compound  system  theory  result
oxygen-deficient ferroelectric o-phase HfO2 (Pca2_1), uncompensated, O-site vacancy fraction 3.12%  epitaxially constrained to the polar phase's 0% biaxially strained (111) plane, in its own most stable orientation, Hf32O62 cell  r2SCAN+rVV10  mean atomic charge of Hf from Bader analysis 2.65 e; mean atomic charge of O from Bader analysis -1.37 e
monoclinic (P21/c) HfO2 with Gd on 12.5% of the cation sites and compensating vacancies on 3.12% of the O sites  clamped to the polar phase's (001) plane at -2% biaxial strain, in its own lowest orientation, one quasi-random Hf28Gd4O62 cell  r2SCAN+rVV10  mean atomic charge of Hf from Bader analysis 2.71 e